{"formula": "RhTeCl", "case": "sheet", "xc": "HISS", "electron affinity χ [eV]": 4.11}
{"formula": "PdAu2Zn2", "sg": "R-3m, rhombohedral", "case": "Va_{Pd}⁰ center, 35-site supercell", "xc": "HSE06", "mean density of states in a window of roughly ±0.4 eV centred on E_F [states/eV per atom]": 0.214}
{"formula": "tantalum monoboride", "sg": "P2_1/m, monoclinic", "measured": "TaB (Cmcm): band gap = 0 eV (a metal, no gap)", "xc": "PBEsol", "theoretical band gap [eV]": 0.00}
{"formula": "Zn4SeTe3", "sg": "P3m1, trigonal", "xc": "r2SCAN", "a [angstrom]": 4.240, "length of lattice vector c [angstrom]": 13.93}
{"formula": "NiSnO3", "sg": "R-3", "case": "(10-11) surface, 8.6 Å film", "xc": "PBEsol+DMFT", "max. long-lived d moment (PM state) [μB]": 1.887, "largest instantaneous d-electron local moment [μB]": 1.919}
{"formula": "Sr2NiCu3Si2", "sg": "P3m1", "case": "(11-20) surface, 4.1 Å film", "xc": "PBEsol", "work function [eV]": 3.48}
{"formula": "vanadium oxyphosphate", "sg": "P4/nmm, tetragonal", "xc": "HISS", "theoretical lowest direct band-gap energy E_dir [eV]": 4.198, "directional harmonic mean hole mass ⟨1/m_h*⟩⁻¹ [m₀]": 1.869}
{"formula": "MgY2Cd4", "sg": "C2/m, monoclinic", "xc": "PET-MAD-S 1.6 (machine-learned potential)", "volume [A^3/atom]": 24.0}
{"formula": "Ti5Si3O", "sg": "P6_3/mcm, hexagonal", "xc": "LDA", "mean density of states in a window of roughly ±0.4 eV centred on E_F [states/eV per atom]": 0.559}
{"formula": "TaAl (10-10)", "sg": "P6_3/mmc, hexagonal", "case": "thickness t = 12.6 Å", "xc": "r²SCAN+SOC", "work function [eV]": 4.42}
{"formula": "TaIr2 (010)", "sg": "Cmmm, orthorhombic", "case": "thickness t = 18.0 Å", "xc": "r2SCAN", "surface energy per unit area [J/m2]": 3.25}
{"formula": "Ru3CuAl6", "sg": "C2", "case": "Fe substituting for Cu, 1 in 4", "xc": "PBEsol", "ΔE_sub [eV]": -0.69}